Computed values

Compound  Space group  Functional  Result
Ca4PdN2  Cmcm  r2SCAN meta-GGA  lattice constant a 3.682 Å; lattice constant b 12.07 Å; lattice constant c 12.29 Å
tetragonal Sn4PdNiRu2Ta4  I-4, No. 82  HSE12s  volume 18.9 Å³ per atom